* PbSnO2, sheet: rSCAN computed band gap 2.83 eV
* Hg2P3Cl (space group C2/c, monoclinic): PBEsol computed band gap 1.01 eV